Calculated properties

When the gas-phase reaction SiH3(NiPr2) → SiH3(NHiPr) + propene is calculated with r2SCAN-D4//PBE0-D3(BJ) (remark: not checked against measurements), the activation enthalpy at 298 K (one step) is 269.5 kJ/mol.
We ran DD-r2SCAN on aluminum on a lattice site next to indium on a lattice site in diamond cubic elemental silicon (ground-state configuration in each charge state) and found that its lowest principal value of the elastic dipole (positive if it expands the crystal) (charge -1, Fermi level at the valence band top) is 4.8 eV, its middle principal value of the elastic dipole (positive if it expands the crystal) (charge -1, Fermi level at the valence band top) is 12.9 eV and its highest principal value of the elastic dipole (positive if it expands the crystal) (charge -1, Fermi level at the valence band top) is 12.9 eV.
We ran r2SCAN + T-matrix and Boltzmann transport on carbon on the oxygen site in bixbyite diindium trioxide (charge state -1, 1 unpaired electron, free-carrier scattering neglected, defect concentration 1 × 10²⁰ cm⁻³) (remark: this method missed its lab check on dopants that give free carriers; the defect's scattering is probably a little low; leaves out scattering by the defect's spin or reorientation; the change in the bonds probably reaches beyond the atoms calculated) and found that its reduction of the lattice thermal conductivity at 300 K is 10 % and its added thermal resistivity at 300 K is 8.5 m K/kW.
We ran detailed balance with unit sticking on rev-vdW-DF2 on CH3CH2CH2CH3(ads) on Ru(10-11) (remark: this method missed its lab check on binding energies) and found that its log10 of the desorption rate constant in s⁻¹ (200 °C) is 9.7, its log10 of the desorption rate constant in s⁻¹ (300 °C) is 10.7 and its log10 of the desorption rate constant in s⁻¹ (400 °C) is 11.4.
When an In atom (bonded to 6 O at 2.11 to 2.26 Å; 2.5 Å from the defect's centre; 6.5 Å into the amorphous InGaZnO4 from the interface) at an O vacancy with added H (charge +3; 6.3 Å into the amorphous InGaZnO4 from the interface) in a stack of amorphous SiO2 on amorphous InGaZnO4 is calculated with r2SCAN ΔSCF on HSE06 geometries (remark: atoms' shifts narrowly missed their lab check; one small model of the interface; includes a wider rearrangement of the stack; atoms move off their sites; the passivant doesn't stay bonded at the defect), the core-level In 3d binding-energy shift (relative to the same atom without the defect) is 0.82 eV.
When a Zn atom (neighbours O at 1.84, 1.90 and 1.96 Å; nearest metal In at 2.83 Å; 2.94 Å from the defect) at an O vacancy (charge +2; the missing O was bonded to 1 In, 1 Ga and 1 Zn; nearest metals In at 2.6 Å, Zn at 2.9 Å and Zn at 3.4 Å) in amorphous InGaZnO4 of low density (5.24 g/cm³) is calculated with r2SCAN ΔSCF (remark: not checked against measurements; a learned potential made the glass; includes a lasting rearrangement of the glass; without the cell's charged background, about 0.2 eV higher per unit of positive charge), the core-level Zn 2p binding-energy shift (relative to its element's mean in the defect-free film) is 0.82 eV.
When the reaction MoCl5 → MoCl4* + Cl* at a full inhibitor layer of bis(dimethylamino)dimethylsilane (bound by SiMe2(NMe2)2 → SiC4H12N* + C2H6N*; 1.1 per nm²), less one molecule per cell, on clean TiN(100) (lateral cell area 1.78 nm², under 10 Pa of gas) is calculated with transition-state theory on optB88-vdW//r2SCAN+rVV10 (remark: not checked against measurements; the product can fall back, so it assumes a further step that takes 1 s; with estimated vibrations), the log10 of the net rate per site in s⁻¹, ignoring competing reactions (250 °C) is 3.0, the log10 of the net rate per site in s⁻¹, ignoring competing reactions (400 °C) is 2.5 and the log10 of the net rate per site in s⁻¹, ignoring competing reactions (550 °C) is 2.1.
When adsorbed OH on the (111) surface of molybdenum (A = 1.2 nm²) is calculated with RPBE//rev-vdW-DF2 (remark: the surface itself rearranges; at best metastable in rev-vdW-DF2), the mean formation energy per adsorbate (14.1 per nm², against H2O(g) and H2(g)) is -0.56 eV.
We ran PBEsol + Boltzmann transport on ZnRh (space group Pm-3m) (remark: the same calculation in r2SCAN missed its lab check) and found that its electron mean free path at 295 K, as ρλ over the phonon-limited resistivity is 14.3 nm and its current-weighted electron mean free path at 295 K is 16.6 nm.
When a Cl atom (bonded to B, and to Ir of the surface; one of 2 alike) of intact adsorbed BCl3 on clean Ir(111) surface (adsorbate coverage of 0.98 per nm²) is calculated with r2SCAN on r2SCAN+rVV10 geometries (remark: at best metastable, as a reacted form is lower), the Bader charge of Cl (ground state) is -0.52 e, the Bader charge of Cl (with the core hole, counting its charge) is -0.02 e and the adsorbate's gain of Bader electrons with the core hole (which overstates the charge transfer) is 0.64.
We ran HSE06 on r2SCAN+rVV10 geometries on vacancy-compensated Zn-substituted B1-Al0.75Sc0.25N (dopant cation fraction 6.25%, 2.08% of N sites empty) (zero pressure, one Al33Sc12Zn3N47 SQS) (remark: this method missed its lab check) and found that its computed band gap (counting any defect levels) is 1.72 eV.
We ran r2SCAN+rVV10 on wurtzite Al0.75Sc0.25N with 16.7% La on the cation sublattice ((0001) epitaxial film, 0% biaxial strain, alloy modeled by one Al28Sc12La8N48 SQS) and found that its mean Bader charge of Al is 2.48 e, its mean Bader charge of La is 1.80 e, its mean Bader charge of Sc is 1.88 e and its mean Bader charge of N is -2.22 e.
When N on O's site in amorphous In-Ga-Zn oxide (In:Ga:Zn = 1:2:1) (mean over sites) is calculated with hybrid DFT (HSE06) (remark: a learned potential made the glass; not checked against measurements, and a related check on crystals missed; the RPA puts such levels lower in energy), the transition level below conduction band (+1/-1) is 0.98 eV.
We ran harmonic transition-state theory on optB88-vdW//rev-vdW-DF2 on the reaction SiF* + H* → HF* + Si* on Ni/Si-terminated NiSi(010) (axes b < a < c) (remark: the same calculation in rev-vdW-DF2 missed its lab check on barriers) and found that its log10 of the forward rate constant in s⁻¹ (200 °C, per site at unit coverages) is -11.1, its log10 of the forward rate constant in s⁻¹ (300 °C, per site at unit coverages) is -6.9, its log10 of the forward rate constant in s⁻¹ (400 °C, per site at unit coverages) is -3.9 and its log10 of the backward rate constant in s⁻¹ (300 °C, per site at unit coverages) is 8.7.
When the aqueous conversion of [Fe(NO3)2(H2O)4]⁺ (octahedral, sextet, ligand bound by 2 O) to [Fe(NO3)2(H2O)4]⁺ (dodecahedral, sextet, ligand bound by 4 O) (ligand, in any protonation state: nitrate) is calculated with LC-ωPBE-D3(BJ)/SMD//B3LYP-D4 with no outer waters (remark: not checked against measurements), the standard Gibbs energy change at 25 °C is 9.4 kJ/mol.
We ran transition-state theory on optB88-vdW//r2SCAN+rVV10 on the reaction O-H* + MoCl5 → O-MoCl4* + HCl at a full inhibitor layer of trimethoxy(phenyl)silane (bound by SiPh(OMe)3 + H* → SiC8H11O2* + CH4O; 2.1 per nm²) on amorphous SiO2 surface with an OH density of 4.1 nm⁻² (lateral cell area 1.45 nm², under 10 Pa of gas) (remark: not checked against measurements; an unconfirmed saddle; one patch of a glass that a learned potential made; the slab has a lower form; with estimated vibrations) and found that its log10 of the net rate per site in s⁻¹, ignoring competing reactions (250 °C) is -1.5, its log10 of the net rate per site in s⁻¹, ignoring competing reactions (400 °C) is -1.4 and its log10 of the net rate per site in s⁻¹, ignoring competing reactions (550 °C) is -1.3.
We ran r2SCAN+rVV10 on polar orthorhombic (Pca21) Hf0.5Zr0.5O2 with Sc on 6.25% of the cation sites, compensating vacancies on 1.56% of the O sites and uncompensated vacancies on 1.56% of the O sites (stress-free, one quasi-random Hf15Zr15Sc2O62 cell) and found that its effective coordination number of O is 3.4 and its mean bond length of O is 2.133 Å.
We ran r2SCAN+rVV10 on a shorted FeCAP made of (001)-oriented Pca21 Hf0.5Zr0.5O2 and Pt(110) electrodes (t_FE = 8 cation layers, ordered alloy, Pt (FCC) strained to match the FE, single domain, abrupt metal/FE interfaces, P = 0 for cubic fluorite) (remark: not checked against measurements) and found that its lower principal strain of the electrode to fit the film (positive if tensile) is -5.7 % and its higher principal strain of the electrode to fit the film (positive if tensile) is -4.0 %.
When c-[CCHCHCHCH]* → CHCHCHCHC* on Co(0001) is calculated with optB88-vdW//rev-vdW-DF2 (remark: not checked against measurements), the reaction energy (each species adsorbed separately) is -0.50 eV.
When F in place of O at the 180° domain wall on (11-20) in R3c LiNbO3 (the Y wall, charge +1, defect at (0.875, 0.25, 0.625) of the non-polar parent's rhombohedral cell, one defect per 82 Å² of wall) is calculated with r2SCAN on r2SCAN+rVV10 geometries (remark: not checked against measurements; uncorrected for its images' field, which can attract the wall), the barrier for the wall to step through the defect (easier direction) is 0.068 eV, the barrier for the wall to step through the defect (harder direction) is 0.090 eV, the highest overall climb for the wall to pass the defect (easier direction) is 0.274 eV and the highest overall climb for the wall to pass the defect (harder direction) is 0.312 eV.
When SiH3 adsorbed on Si-terminated ZrSi2(021) (axes c < a < b) is calculated with rev-vdW-DF2, the shortest bond from adsorbate Si to surface Si is 2.32 Å, the shortest bond from adsorbate Si to surface Zr is 3.00 Å, the shortest bond from adsorbate H to surface Zr is 2.16 Å and the longest Si-H bond length within the adsorbate is 1.56 Å.
We ran hybrid DFT (HSE06) on oxygen vacancy (V_O) close to the interface between amorphous Al2O3 and amorphous InGaZn4O7 (3.0 Å deep in the a-Al2O3 layer measured from interface 2, bonded to 3 Al) (remark: one site in one model) and found that its net spin moment (charge state +1) is 1 μB, its shortest distance across the vacancy, Al-Al (charge state +1) is 2.98 Å and its largest Hirshfeld spin of one atom, on Al (charge state +1) is 0.35 μB.
We ran r2SCAN+rVV10 on m-Hf0.5Zr0.5O2 (space group P21/c) with uncompensated oxygen vacancies at 1.56% of oxygen sites (Hf16Zr16O63 SQS supercell, one configuration, matched to the polar phase's (111) plane at +2% biaxial strain, own lowest-energy orientation) (remark: not checked against measurements) and found that its shortest edge of the pseudocubic cell is 4.952 Å, its middle edge of the pseudocubic cell is 5.101 Å and its longest edge of the pseudocubic cell is 5.322 Å.
When CuH* + H* -> Cu* + H2* on copper(111) is calculated with harmonic transition-state theory on r2SCAN+rVV10//rev-vdW-DF2 (remark: the same calculation in rev-vdW-DF2 missed its lab check on barriers), the log10 of the forward rate constant in s⁻¹ (200 °C, per site at unit coverages) is 4.7, the log10 of the forward rate constant in s⁻¹ (300 °C, per site at unit coverages) is 6.3, the log10 of the forward rate constant in s⁻¹ (400 °C, per site at unit coverages) is 7.4 and the log10 of the backward rate constant in s⁻¹ (300 °C, per site at unit coverages) is 7.0.